Computed values

Calculations on Ga4BNP4 [Cm] with OFR2 yield a calculated E_g (direct) of 0.784 eV. With LDA, we obtain for Y2BiO2 [I4/mmm] a mean density of states in a window of roughly ±0.4 eV centred on E_F of 0.127 states/eV per atom. Calculations on neutral V_Pt (site 1 of 4) in Pt9ZnIn2 [P4/mmm] (24 atoms/cell) with r2SCAN yield a mean density of states in a window of roughly ±0.4 eV centred on E_F of 0.740 states/eV per atom. With HSE12, we obtain for a (110) slab of TiMoAl4 [Imma] (slab thickness = 8.2 Å) a mean density of states in a window of roughly ±0.2 eV centred on E_F of 0.251 states/eV per atom, a spin polarisation of the electronic states near the Fermi level of -6.26 % and a maximum site-projected spin moment of 1.343 Bohr magnetons. Calculations on a sheet of AuPS2 [Pm] (3 layers) with rev-vdW-DF2 (remark: doubtful) yield an electron affinity (EA) of 4.3 eV. With HSE06, we obtain for Ti3Si5C8 [P3m1] an E_form of -0.2 eV per atom. With r2SCANh, we obtain for Hg_Cd (site 2 of 2) in Cd2GeSiP4 [I-4] (1 in every 10 substituted) a calculated largest gap near E_F of 2.085 eV and a calculated HOMO-LUMO gap of 2.085 eV. With PBEsol, we obtain for Au3Sn4 [C2/m] a minimum optical phonon frequency ω_min at the Γ point (imaginary modes negative) of 29.84 cm^-1. With PBEsol, we obtain for NaLaSn2O6 [P4/mmm] a cell volume per atom of 13 Å³ per atom. With WC, we obtain for a (101) slab of CaCu4Zn4 [I4/m] (slab thickness = 7.6 Å) (remark: doubtful: it includes the strain energy of another functional's geometry) an E_surf of 1.2 J/m2. Calculations on TiNb3CN3 [R3m] with MS0 yield a mean density of states in a window of roughly ±0.2 eV centred on E_F of 0.332 states/eV per atom. With r2SCAN, we obtain for a (010) slab of AuAg4Sn [Amm2] (slab thickness = 9.2 Å) a WF of 4.4 eV. With mBEEF, we obtain for Bi_Se in Mg4SeTe3 [R3m] (1 in every 4 substituted) (remark: doubtful: it includes the strain energy of another functional's geometry) a substitution energy of 3.5 eV. With WC, we obtain for a (100) slab of Ti3Ga [Pmmn] (slab thickness = 6.9 Å) (remark: doubtful: it includes the strain energy of another functional's geometry) an E_surf of 2.2 J/m2. Calculations on Co2Pt3NiCu2 [P-1] with EAM (force field) yield a cell volume per atom of 12 Å³ per atom. With MS-B86bl, we obtain for a (001) slab of Au2Al [Pnma] (slab thickness = 17.7 Å) a mean density of states in a window of roughly ±0.2 eV centred on E_F of 0.289 states/eV per atom. With PBEsol, we obtain for neutral V_Lu (site 4 of 4) in Sr3Lu4O9 [R3] (32-atom supercell, referenced to the pure elements) a formation enthalpy of 12.0 eV. With r2SCAN-L, we obtain for Cs2Mg2Zn6As3P3 [C2] a conduction-band effective mass of 0.25 m₀. Calculations on neutral V_Ga (10-fold site) in BaIr2PdGa4 [R-3m] (32-atom supercell, referenced to the pure elements) with LDA (remark: doubtful: it includes the strain energy of another functional's geometry) yield a formation enthalpy of 2.0 eV. With PET-OMat-S (machine-learned potential), we obtain for RbK2TiCl6 [R-3] an E_form of -2.0 eV per atom. Calculations on TiVMoCo [F-43m] with HSE06 (remark: doubtful: it includes the strain energy of another functional's geometry) yield an E_form of -0.1 eV per atom. With PBEsol, we obtain for the (100) surface of HfGeS [P4/nmm] (3.6 Å film) a mean density of states in a window of roughly ±0.2 eV centred on E_F of 0.532 states/eV per atom. With r2SCAN+D3(BJ)-ATM, we obtain for P_Se (next to 2 Cd and 2 Zn) in Cd3Zn5S5Se3 [Cm] (1 in every 6 substituted) a calculated largest gap near E_F of 1.450 eV and a calculated HOMO-LUMO gap of 0.000 eV. With HSE06, we obtain for Cs5HF4 [I4/m] a unit-cell parameter a of 9.672 Å, a c-axis length of 6.119 Å, a crystal density of 4.301 g/cm³, a ⟨d_NN⟩ of 3.015 Å and a shortest interatomic contact of 3.004 Å.